Compound	Space group	System	Functional	Strain energy [meV atom⁻¹]	Average in-plane stress (tensile positive) [GPa]
SnSi11	P3m1	-1.5% biaxial strain in the (0001) plane	PET-OMat-S (machine-learned potential)	5.548	-2.852